1. AsCuTe in Pnma: LDA enthalpy of formation 0.00 eV/atom
2. MnNi9Pt2 in P4/mmm: GGA-PBEsol enthalpy of formation -0.07 eV/atom